Computed values

r²SCAN on r²SCAN+rVV10 geometries run on a free-standing (001) film of 6 cation layers cut from polar orthorhombic (Pca21) Hf0.5Zr0.5O2, polar axis c, Hf and Zr in alternate planes, 1×2 cell, with 2 × (OH⁻ added on the positive face and H⁺ added on the negative face), doped with 1 N for O and 1 F for O per 53 Å² cell, dopants in the outermost cation layer at the polarization's positive face (remark: the same calculation in r2SCAN+rVV10 missed its lab check; includes a lasting rearrangement of the host) finished: E_seg relative to the film center (negative favors segregation) = -1.605 eV per N
PBEsol on r²SCAN+rVV10 geometries run on free-standing (001) slab of polar orthorhombic (Pca21) HfO2 with 6 cation layers, polar axis c, 1×2 cell, with 2 × (OH⁻ added on the positive face and H⁺ added on the negative face), doped with 2 N for O and 1 O vacancy per 52 Å² cell, dopants in the outermost cation layer at the polarization's negative face (remark: the same calculation in r2SCAN+rVV10 missed its lab check; the doped film is only metastable with the dopants in the middle; includes a rearrangement of a face with the dopants in the middle) finished: E_seg relative to the film center (negative favors segregation) = -0.973 eV per N